Crystal  Space group  System  Functional  Remark  ²⁹Si Fermi contact term [MHz]  A_dip(²⁹Si) (A∥ = A_iso + 2A_dip) [MHz]
4H-silicon carbide  -  F(C)–As(Si) complex, 4H polytype, charge +1, spin 1/2, on the hexagonal site of Si and the quasi-cubic site of C, about C1 symmetry, nucleus: Si with 4 C at 1.88 to 1.90 Å, 2.96 Å from the atom with the most spin  PBEsol on HSE06 geometries  the isotropic part lacks core polarization  -22.9  -1.61
diamond cubic Si  Fd-3m  Au on Si's site next to Bi on Si's site, charge +1, spin 3/2, about C3v symmetry, nucleus: Si with 4 Si at 2.35 to 2.36 Å, 5.92 Å from the atom with the most spin, mean of 6 alike  PBEsol on HSE06 geometries  the ground state is unsure; not a gapped ground state in this method; the isotropic part lacks core polarization  -5.37  -1.35